compound & space group & case & theory & result \\
\hline
NbPt2 & Immm & - & PBEsol+DMFT & largest paramagnetic-state d-shell local moment at long times 0.082 μ_B; largest instantaneous d-shell magnetic moment 1.720 μ_B; quasi-particle mass in units of the bare band mass 1.061 \\
ZrTiS2Se2 & P3m1 & - & PBEsol+DMFT & largest paramagnetic-state d-shell local moment at long times 0.056 μ_B; largest instantaneous d-shell magnetic moment 1.437 μ_B \\
TiCu2Al & Fm-3m & - & PBEsol+DMFT & largest paramagnetic-state d-shell local moment at long times 0.157 μ_B; largest instantaneous d-shell magnetic moment 1.661 μ_B; quasi-particle mass in units of the bare band mass 1.149 \\
ScNi$_{2}$Si$_{2}$ (scandium nickel silicide) & #139 & - & PBEsol+DMFT & largest paramagnetic-state d-shell local moment at long times 0.075 μ_B; largest instantaneous d-shell magnetic moment 0.970 μ_B; quasi-particle mass in units of the bare band mass 1.146 \\
NaMoCl$_{6}$ (sodium molybdenum chloride) & #148 & - & PBEsol+DMFT & largest paramagnetic-state d-shell local moment at long times 0.918 μ_B; largest instantaneous d-shell magnetic moment 1.819 μ_B; quasi-particle mass in units of the bare band mass 1.769 \\
Zr$_{2}$NbN$_{3}$ (zirconium niobium nitride) & #164 & - & PBEsol+DMFT & largest paramagnetic-state d-shell local moment at long times 0.083 μ_B; largest instantaneous d-shell magnetic moment 1.603 μ_B; quasi-particle mass in units of the bare band mass 1.053 \\
Ta-Pd-Cu compound TaPdCu$_{4}$ & #216 & - & PBEsol+DMFT & largest paramagnetic-state d-shell local moment at long times 0.000 μ_B; largest instantaneous d-shell magnetic moment 0.752 μ_B; quasi-particle mass in units of the bare band mass 1.004 \\
Mg6NbV2Pb3 & C2/m & - & PBEsol+DMFT & largest paramagnetic-state d-shell local moment at long times 3.481 μ_B; largest instantaneous d-shell magnetic moment 3.665 μ_B \\
LiMn3S4F2 & P-3m1 & +2% uniaxial strain along [11-20], other dimensions held & PBEsol+DMFT & largest paramagnetic-state d-shell local moment at long times 4.653 μ_B; largest instantaneous d-shell magnetic moment 4.689 μ_B \\
Co-Ir compound CoIr$_{3}$ & #123 & - & PBEsol+DMFT & largest paramagnetic-state d-shell local moment at long times 0.394 μ_B; largest instantaneous d-shell magnetic moment 1.527 μ_B; quasi-particle mass in units of the bare band mass 1.209 \\
Zn-Rh-Pt compound ZnRh$_{2}$Pt & #139 & - & PBEsol+DMFT & largest paramagnetic-state d-shell local moment at long times 0.111 μ_B; largest instantaneous d-shell magnetic moment 1.225 μ_B; quasi-particle mass in units of the bare band mass 1.157 \\
Nb-Ag compound NbAg$_{4}$ & #87 & - & PBEsol+DMFT & largest paramagnetic-state d-shell local moment at long times 0.868 μ_B; largest instantaneous d-shell magnetic moment 2.033 μ_B; quasi-particle mass in units of the bare band mass 1.522 \\